Computed values

| Formula | Symmetry | System | Method | Remark | Result |
|---|---|---|---|---|---|
| ZrWTe<sub>8</sub> | P422 | - | SCAN | - | DOS near E<sub>F</sub> (about ±0.2 eV) 0.260 states/eV per atom |
| KFeHf2O6 | Pmmm | - | DFT-PBE | - | DOS near E<sub>F</sub> (about ±0.2 eV) 0.243 states/eV per atom; electron spin polarization in an energy window around E<sub>F</sub> -54.34 %; maximum local spin moment 3.289 Bohr magnetons |
| TiVO<sub>4</sub> | I-4m2 | under biaxial strain of +0.75% in the (001) plane | DFT (LDA) | - | DOS near E<sub>F</sub> (about ±0.2 eV) 0.515 states/eV per atom; electron spin polarization in an energy window around E<sub>F</sub> 80.30 %; maximum local spin moment 0.741 Bohr magnetons; strain-induced change in total energy 1.180 meV per atom; avg. in-plane stress (+ = tension) 2.558 GPa |
| TaWMoP<sub>3</sub> | P3m1 | +4.5% axial strain in the [0001] direction | DFT-PBEsol | doubtful: the k-mesh, or the interpolation on it, may be too coarse | DOS near E<sub>F</sub> (about ±0.2 eV) 0.423 states/eV per atom |
| IrCo | Pm | - | optB88-vdW | - | DOS near E<sub>F</sub> (about ±0.2 eV) 1.380 states/eV per atom; electron spin polarization in an energy window around E<sub>F</sub> -10.92 %; maximum local spin moment 1.570 Bohr magnetons |
| LuRhCo | Imma | under biaxial strain of -3% in the (001) plane | DFT-PBEsol | - | DOS near E<sub>F</sub> (about ±0.2 eV) 0.989 states/eV per atom; electron spin polarization in an energy window around E<sub>F</sub> -17.63 %; maximum local spin moment 0.698 Bohr magnetons; strain-induced change in total energy 21.14 meV per atom; avg. in-plane stress (+ = tension) -7.701 GPa |
| HfZrTi2N4 | Pmmm | +1.6% biaxial strain in the (010) plane, other dimensions held | DFT-PBEsol | - | DOS near E<sub>F</sub> (about ±0.2 eV) 0.409 states/eV per atom; strain-induced change in total energy 11.93 meV per atom; avg. in-plane stress (+ = tension) 10.40 GPa |
| Hf<sub>3</sub>TaS<sub>6</sub>Se<sub>2</sub> | - | sheet, biaxial strain ε<sub>∥</sub> = +3% | PBE+rVV10L | - | DOS near E<sub>F</sub> (about ±0.2 eV) 0.344 states/eV per atom |
| MgAl<sub>2</sub>CGe | P3m1 | +2.4% axial strain in the [0001] direction | DFT-PBE | - | DOS near E<sub>F</sub> (about ±0.2 eV) 0.225 states/eV per atom; strain-induced change in total energy 2.504 meV per atom; tension-positive uniaxial stress 1.970 GPa |
| rock-salt TiN | Fm-3m | under biaxial strain of +2% in the (110) plane | DFT-PBEsol | - | DOS near E<sub>F</sub> (about ±0.2 eV) 0.420 states/eV per atom; avg. Fermi velocity v<sub>F</sub> 7.018 10⁵ m/s; strain-induced change in total energy 13.71 meV per atom; avg. in-plane stress (+ = tension) 11.53 GPa |
| Sc<sub>4</sub>IrCuZn<sub>2</sub> | R-3m | fixed Lu<sub>4</sub>IrCuZn<sub>2</sub> cell | optB88-vdW | - | DOS near E<sub>F</sub> (about ±0.2 eV) 0.629 states/eV per atom |
| rutile VO<sub>2</sub> | - | +1% axial strain in the [100] direction | DFT (LDA) | - | DOS near E<sub>F</sub> (about ±0.2 eV) 0.676 states/eV per atom; electron spin polarization in an energy window around E<sub>F</sub> 43.34 %; maximum local spin moment 0.835 Bohr magnetons |
| ZrSe<sub>2</sub> | Fm-3m | - | DFT-r2SCAN | doubtful | DOS near E<sub>F</sub> (about ±0.2 eV) 0.305 states/eV per atom |
| TiZrS<sub>3</sub>O | Amm2 | fixed HfZrS<sub>3</sub>O cell | DFT-PBE | doubtful | DOS near E<sub>F</sub> (about ±0.2 eV) 0.072 states/eV per atom |
| ordered Sr<sub>0.5</sub>Ca<sub>0.5</sub>Ni<sub>2</sub>As<sub>2</sub> | C2/m | +2% axial strain in the [100] direction | DFT-PBE | - | DOS near E<sub>F</sub> (about ±0.2 eV) 0.540 states/eV per atom |
| B2 NiZn | - | - | DFT (LDA) | - | DOS near E<sub>F</sub> (about ±0.2 eV) 0.549 states/eV per atom; avg. Fermi velocity v<sub>F</sub> 4.707 10⁵ m/s; C11 180.3 GPa; C12 196.1 GPa; C44 130.2 GPa |
| Ta<sub>2</sub>Se<sub>5</sub> | I4/mmm | fixed Ta<sub>2</sub>S<sub>5</sub> cell | DFT-PBEsol | - | DOS near E<sub>F</sub> (about ±0.2 eV) 0.436 states/eV per atom |
| AuCuPb4Sn4 | C2, #5 | - | DFT-PBE | - | DOS near E<sub>F</sub> (about ±0.2 eV) 0.476 states/eV per atom |
| delta′-NbN | - | - | DFT-PBEsol | - | DOS near E<sub>F</sub> (about ±0.2 eV) 0.207 states/eV per atom; avg. Fermi velocity v<sub>F</sub> 4.546 10⁵ m/s |
| WSeTe | P3m1 | - | optB88-vdW | doubtful | DOS near E<sub>F</sub> (about ±0.2 eV) 0.335 states/eV per atom |
| LuPtCd<sub>2</sub> | P4/mmm | fixed LuPtIn<sub>2</sub> cell | vdW-DF-cx | - | DOS near E<sub>F</sub> (about ±0.2 eV) 0.579 states/eV per atom; avg. Fermi velocity v<sub>F</sub> 5.984 10⁵ m/s |
| ZrTiSe4 | P2/m | -1.5% biaxial strain in the (100) plane | r2SCAN+D3(BJ) | doubtful | DOS near E<sub>F</sub> (about ±0.2 eV) 0.101 states/eV per atom |
| InLiO | P4/mmm | under 7.5 GPa pressure | PW91 | - | DOS near E<sub>F</sub> (about ±0.2 eV) 0.142 states/eV per atom |
| YPb<sub>3</sub> | Pm-3m | fixed CaPb<sub>3</sub> cell | DFT-PBEsol | doubtful | DOS near E<sub>F</sub> (about ±0.2 eV) 0.554 states/eV per atom; avg. Fermi velocity v<sub>F</sub> 5.955 10⁵ m/s |
| 1T-CrSe<sub>2</sub> | - | under biaxial strain of +3% in the (0001) plane | DFT (LDA) | - | DOS near E<sub>F</sub> (about ±0.2 eV) 0.644 states/eV per atom; avg. Fermi velocity v<sub>F</sub> 3.494 10⁵ m/s; electron spin polarization in an energy window around E<sub>F</sub> 70.20 %; maximum local spin moment 2.355 Bohr magnetons |
| BaSrFeBiO<sub>6</sub> | F-43m | - | DFT-PBEsol | not the ground state; doubtful | DOS near E<sub>F</sub> (about ±0.2 eV) 0.150 states/eV per atom; electron spin polarization in an energy window around E<sub>F</sub> -80.43 % |
| SrAl<sub>2</sub>PbO<sub>6</sub> | P4/mmm | - | DFT-PBE | - | DOS near E<sub>F</sub> (about ±0.2 eV) 0.700 states/eV per atom |
| VNbC2 | P-6m2 | - | SCAN | - | DOS near E<sub>F</sub> (about ±0.2 eV) 0.511 states/eV per atom; avg. Fermi velocity v<sub>F</sub> 3.408 10⁵ m/s; electron spin polarization in an energy window around E<sub>F</sub> 13.07 %; maximum local spin moment 0.834 Bohr magnetons |
| NaAgB<sub>2</sub>C<sub>2</sub> | P-3m1 | - | DFT (LDA) | - | DOS near E<sub>F</sub> (about ±0.2 eV) 0.135 states/eV per atom |
| Pd<sub>3</sub>GaBiS<sub>2</sub> | R-3m | under biaxial strain of +1.5% in the (10-10) plane | DFT-PBEsol | - | DOS near E<sub>F</sub> (about ±0.2 eV) 0.424 states/eV per atom |
| HgAg<sub>3</sub> | Pm-3m | fixed HgTi<sub>3</sub> cell | DFT (LDA) | - | DOS near E<sub>F</sub> (about ±0.2 eV) 0.247 states/eV per atom; avg. Fermi velocity v<sub>F</sub> 13.37 10⁵ m/s; Hill-averaged shear modulus G<sub>H</sub> 36.09 GPa; Young's modulus (Voigt–Reuss–Hill average) 100.5 GPa; C11 179.8 GPa; C12 143.0 GPa |
| HfNb<sub>2</sub>N<sub>3</sub> | P-3m1 | - | DFT-PBE | - | DOS near E<sub>F</sub> (about ±0.2 eV) 0.452 states/eV per atom |